crystal; space group; method; bulk over shear modulus; longitudinal sound speed [km/s]; transverse sound speed [km/s]; mean sound speed [km/s]; Debye temperature [K]; minimum lattice thermal conductivity [W/(m K)]
SrCaB2O5; Pbca; DFT-r2SCAN; 2.13; 6.19; 3.33; 3.72; 476; 1.3